DFT results

Q: What does DD-PBE0 + transition-state theory with r2SCAN prefactors give for missing oxygen atom in a low-density amorphous InGaZnO₄ network of 5.53 g/cm³ (S3 (168-atom structural model)) (remark: a learned potential made the glass; not checked against measurements; corrected for the glass's own relaxation)?
A: The lg(D / cm² s⁻¹) at 100 °C for q = +2 is -18.6, the lg(D / cm² s⁻¹) at 200 °C for q = +2 is -15.1, the lg(D / cm² s⁻¹) at 300 °C for q = +2 is -12.8 and the lg(D / cm² s⁻¹) at 400 °C for q = +2 is -11.2.